{"compound": "GaMe3 adsorbed on amorphous SiO2 with 4.1 Si-CH3 per nm²", "system": "coverage 0.69 per nm², intact", "method": "r2SCAN+rVV10", "remark": "not checked against measurements; one small patch, and a learned potential made the glass; at best metastable, as a reacted form is lower in r2SCAN+rVV10", "ΔE_ads (negative means binding) [eV]": -0.60}
{"compound": "(2,4-dimethylpentadienyl)(ethylcyclopentadienyl)ruthenium adsorbed on hydroxylated α-Al2O3(0001), with 15.3 bridging OH per nm²", "system": "coverage 0.73 per nm², intact", "method": "RPBE-D3//r2SCAN+rVV10", "remark": "not checked against measurements", "ΔE_ads (negative means binding) [eV]": -1.06}
{"compound": "PH3 adsorbed on Si(111), with one Cl on each top Si atom", "system": "coverage 0.87 per nm², intact", "method": "r2SCAN+rVV10", "remark": "not checked against measurements", "ΔE_ads (negative means binding) [eV]": -0.14}
{"compound": "CH2CHCHCH2/Ru(10-11)", "method": "r2SCAN+rVV10//rev-vdW-DF2", "remark": "the same calculation in rev-vdW-DF2 missed its lab check", "binding energy to the surface (negative if bound) [eV]": -3.19, "formation energy with CH4(g) and H2(g) as reference states [eV]": 2.16}
{"compound": "Hf(NEtMe)4 adsorbed on fluorinated monoclinic HfO2(-111), with 18.3 F per nm²", "system": "coverage 0.76 per nm², intact", "method": "ωB97M-V//r2SCAN+rVV10", "remark": "not checked against measurements; the surface is metastable, as it has a lower form; a bond of the surface opens", "ΔE_ads (negative means binding) [eV]": -1.64}